BiAuPd14 in P4/mmm, No. 123, neutral Va_Pd center (site 2 of 5), 32-atom cell | HSE06 | density of electronic states g(E) within roughly 0.4 eV on either side of the Fermi level: 0.894 states/eV per atom
ZrZn2F8 in C2/m, No. 12 | SCAN+rVV10 | computed smallest direct gap: 5.549 eV
ordered ZrSe0.75S0.25 in I4mm, No. 107 | MACE-MPA-0 (machine-learned potential) | volume per atom: 20.7 Å³/atom
ordered In0.25Al0.75As0.75Sb0.25 in P3m1, No. 156, neutral Sb_As center (next to 4 Al), 32-atom cell | HSE06 | average outward relaxation of the first-neighbor shell around the defect: 0.120 Å | maximum host-atom displacement: 0.136 Å